First-principles data

When Cu8TeS4 (Cm) is calculated with DFT-r2SCAN, the plasma frequency ωp is 2.19 eV, the square root of the mean-square Fermi velocity is 2.85 ×10⁵ m/s, the product of electrical resistivity ρ and carrier mean free path λ is 31.4 ×10⁻¹⁶ Ω m², the plasma frequency along the direction where it is lowest is 0.67 eV, the maximum plasma frequency is 3.50 eV and the ρλ product along the best axis is 12.6 ×10⁻¹⁶ Ω m². We ran r²SCAN+U+rVV10 on rhombohedral Rb₃Co₂Br₈ (R-3m) and found that its plasma frequency ωp is 1.10 eV, its square root of the mean-square Fermi velocity is 1.53 ×10⁵ m/s, its product of electrical resistivity ρ and carrier mean free path λ is 71.4 ×10⁻¹⁶ Ω m², its plasma frequency along the direction where it is lowest is 0.17 eV, its maximum plasma frequency is 1.34 eV and its ρλ product along the best axis is 48.3 ×10⁻¹⁶ Ω m². When hexagonal Y₃MnAl₃Si₂ (P-62m) is calculated with DFT-r2SCAN, the plasma frequency ωp is 2.08 eV, the square root of the mean-square Fermi velocity is 2.82 ×10⁵ m/s, the product of electrical resistivity ρ and carrier mean free path λ is 33.5 ×10⁻¹⁶ Ω m², the plasma frequency along the direction where it is lowest is 1.96 eV, the maximum plasma frequency is 2.30 eV and the ρλ product along the best axis is 28.1 ×10⁻¹⁶ Ω m². We ran DFT-r2SCAN on EuZnGe (P63/mmc) and found that its plasma frequency ωp is 2.16 eV, its square root of the mean-square Fermi velocity is 2.91 ×10⁵ m/s, its product of electrical resistivity ρ and carrier mean free path λ is 34.3 ×10⁻¹⁶ Ω m², its plasma frequency along the direction where it is lowest is 1.70 eV, its maximum plasma frequency is 2.36 eV and its ρλ product along the best axis is 29.1 ×10⁻¹⁶ Ω m².